Task: estimate the PBEsol on r²SCAN+rVV10 geometries result for a short-circuited Pt(111)/wurtzite AlN(0001)/Pt(111) capacitor (8 cation planes thick, fcc Pt strained to fit the film, abrupt single-domain model, with 1/3 N removed for each outermost cation at its top interface) (remark: not checked against measurements; an electrode reconstructed).
Answer: difference in average electron barrier height of the two interfaces (polarization up minus down) -0.66 eV and energy per unit area for upward polarization relative to downward 0.73 J/m2

Q: What does r²SCAN+rVV10 give for a Pca2_1 Hf0.5Zr0.5O2(111) ferroelectric capacitor with Pt(111) electrodes under short-circuit boundary conditions (6 cation planes thick, ordered alloy, fcc Pt strained to fit the film, abrupt single-domain model, polarization counted from cubic fluorite, with Nb in place of all the outermost cations and 1/2 O added for each outermost cation at its top interface) (remark: not checked against measurements; an electrode reconstructed; rough, as the potential in the film isn't linear)?
A: The difference in average electron barrier height of the two interfaces (polarization up minus down) is 0.06 eV.